First-principles data

r2SCAN gives Zn on Si's site in 4H-SiC (P63mc) (in its lowest form at each charge) (remark: not checked against measurements) a relaxation volume (charge -1, Fermi level at the valence band top) of 5.0 Å³, a relaxation volume (charge -1, Fermi level at the conduction band bottom) of 4.6 Å³, a slope of the formation energy with tensile biaxial strain in the (001) plane (charge -1, Fermi level at the valence band top) of -67 meV/%, a slope of the formation energy with tensile strain under uniaxial stress along [100] (charge -1, Fermi level at the valence band top, minimum over orientations) of -67 meV/% and a slope of the formation energy with tensile strain under uniaxial stress along [100] (charge -1, Fermi level at the valence band top, maximum over orientations) of -7 meV/%. DD-r²SCAN predicts that the C–Ti complex (C(O)–Ti(Hf)) in m-hafnia (lowest formation energy configuration for each q) (remark: not checked against measurements) has a relaxation volume (charge -2, Fermi level at the valence band top) of 4.7 Å³, a relaxation volume (charge -2, Fermi level at the conduction band bottom) of 2.2 Å³, a slope of the formation energy with tensile biaxial strain in the (001) plane (charge -2, Fermi level at the valence band top) of -30 meV/% and a slope of the formation energy with tensile strain under uniaxial stress along [100] (charge -2, Fermi level at the valence band top) of -104 meV/%.